Simulation summary

r2SCAN+rVV10 gives the band of the C-C stretch of CH bonded to two C and Hf (the lower in wavenumber of 2 such; 2 modes per cell) at the reacting site after the step O-H* + HfCp2Me2 → O-Hf(C5H5)2Me* + CH4 on α-cristobalite SiO2(101) with 4.9 single silanols per nm² (1.6 nm² cell) (remark: the product may have lower forms) a mean length of the stretching bonds of 1.415 Å, a Cartesian force constant between the bond's two atoms (along the bond) of 29.3 eV/Å² and a share of the named motion in the band of 80 %.